When cyclo[CH(CH2CH3)CH2CH2CH2CH2CH2](ads) on Mo(321) is calculated with RPBE//rev-vdW-DF2 (remark: the same calculation in rev-vdW-DF2 missed its lab check), the binding energy to the surface (negative if bound) is 0.33 eV and the formation energy relative to CH4(g) and H2(g) is 6.64 eV. When AlMe3 adsorbed on fluorinated wurtzite ZnO(0001), with 5.6 bridging F per nm² (coverage 0.92 per nm², intact) is calculated with rev-vdW-DF2//r2SCAN+rVV10 (remark: not checked against measurements; the slab has an unscreened polarization field; counts from the monomer, though the vapour can be largely dimers; at best metastable, as a reacted form is lower in r2SCAN+rVV10; a bond of the surface opens), the ΔE_ads (negative means binding) is -1.60 eV. When Ta(NMe2)5 adsorbed on β-Si3N4(0001) with 6.0 F and 6.0 NH per nm² (coverage 0.67 per nm², intact) is calculated with RPBE-D3//r2SCAN+rVV10 (remark: not checked against measurements), the ΔE_ads (negative means binding) is -0.66 eV. We ran HSE06-D3//r2SCAN+rVV10 on Br2 on an initially clean TiO2(101) surface, anatase polymorph (coverage 0.86 per nm², intact) (remark: not checked against measurements) and found that its ΔE_ads (negative means binding) is -0.60 eV. We ran optB88-vdW//rev-vdW-DF2 on surface-bound SiCl3OCH3 on silicon-terminated NbSi2(10-12) (remark: the same calculation in rev-vdW-DF2 missed its lab check) and found that its binding energy to the surface (negative if bound) is -0.63 eV and its formation energy against CH4(g), H2O(g), SiH4(g), HCl(g) and H2(g) is -2.98 eV. When SiMe3Cl adsorbed on a free sheet of graphene (coverage 0.77 per nm², intact) is calculated with r2SCAN+rVV10 (remark: not checked against measurements), the ΔE_ads (negative means binding) is -0.36 eV. We ran RPBE on H2Se on the bare iridium (111) surface (coverage 0.98 per nm², intact) (remark: the same calculation in r2SCAN+rVV10 missed its lab check; at best metastable, as a reacted form is lower in r2SCAN+rVV10) and found that its ΔE_ads (negative means binding) is -0.55 eV. We ran ωB97M-V//r2SCAN+rVV10 on ZrCl4 adsorbed at the bare (110) facet of In0.5Ga0.5As (coverage 0.69 per nm², intact) (remark: the same calculation in r2SCAN+rVV10 missed its lab check; the alloy is an ordered stand-in) and found that its ΔE_ads (negative means binding) is -1.39 eV. When adsorbed SiH3 on an unsupported MoS2 monolayer (coverage 0.72 per nm², intact) is calculated with r2SCAN+rVV10 (remark: not checked against measurements; the gap nearly closes, so it's sensitive to the cell and method), the ΔE_ads (negative means binding) is -0.50 eV. We ran RPBE-D3//r2SCAN+rVV10 on HF precursor or reactant on a dried a-SiO2 film surface with strained, exposed Si and 1.4 free OH/nm² (coverage 0.69 per nm², intact) (remark: the same calculation in r2SCAN+rVV10 missed its lab check; one small patch, and a learned potential made the glass; the surface is metastable, as it has a lower form) and found that its ΔE_ads (negative means binding) is -0.56 eV. We ran r2SCAN+rVV10 on HfCl4 on suspended monolayer hexagonal BN (coverage 0.74 per nm², intact) (remark: not checked against measurements) and found that its ΔE_ads (negative means binding) is -0.41 eV. We ran r2SCAN+rVV10//rev-vdW-DF2 on Cu(acac)2 adsorbed on Al-terminated θ-CuAl2(001) precovered with 2.7 C2H5 per nm² (1.83 nm² cell, acac: acetylacetonate) (remark: the same calculation in rev-vdW-DF2 missed its lab check on clean surfaces; the surface itself rearranges; a bond is so stretched that an adsorbate may be little more than its pieces; it may split as it lands) and found that its binding energy to the surface (negative if bound) is -4.64 eV and its coverage-induced change in adsorption energy from the clean surface (positive if weaker) is -0.15 eV.